DFT results

Task: estimate the PBEsol result for ScZrFeGe2 (C2/m).
Answer: volume 16.5 Å³ per atom

Task: estimate the LDA result for Ta2LiKO6 (R3).
Answer: volume 11.8 Å³ per atom